Calculated properties

Calculations on CdZnSnO4 in Pmc21 with PBE+D3(BJ) (remark: doubtful: it relaxed to a cell whose proportions differ from the given one's by over 8%) yield a formation energy per atom of -1.43 eV/atom.

Calculations on MoWNbSi6 in Fmm2 with PET-OMAD-S (machine-learned potential) yield a wavenumber of the lowest-lying optical phonon at the Brillouin zone centre (negative if imaginary) of 150.4 cm^-1.

With HSE06, we obtain for the (11-20) surface of GaAlPSb in P3m1 (16.4 Å film) a calculated Eg^dir of 1.096 eV.

With PBEsol, we obtain for a neutral indium vacancy defect (Vac(In)) in InGaCu2O4 in P-3m1 (supercell of 32 atoms) a total spin moment per cell of 2.999 Bohr magnetons and a largest atomic spin magnetic moment of 0.223 Bohr magnetons.